DFT results

Formula  Space group  Functional  Remark  Average volume per atom [Å^3/atom]
AgNiPt₂  P4/mmm  DFT (PBEsol)  -  14
Ba3Sr3Ir3AlGa2  Cm  DFT (PBEsol)  -  34
SnBa₂TeS₆  Pmn2₁  PET-OMat-S (machine-learned potential)  -  28
Ga₂Ni₃Sc  P6₃/mmc  r2SCAN meta-GGA  -  13
Pt5Ag4  I4/mmm  DFT (PBEsol)  -  16
CoCu3Al  I4mm  SevenNet-0 (machine-learned potential)  doubtful: it relaxed to a cell whose proportions differ from the given one's by over 8%  12
Ru₂Nb₂CN  Imma  DFT (PBEsol)  -  12
ZrTl₂Cl₄Br₂  C2/m  r2SCAN meta-GGA  -  30
BaPb3Se4  P4/mmm  r2SCAN meta-GGA  -  31
Cu₃CaSr₂O₆  C2/m  SevenNet-0 (machine-learned potential)  -  13
Hf2ZrCrN4  Pmmm  TM  -  11
InLu₃S₆  R3̄  DFT (PBEsol)  -  23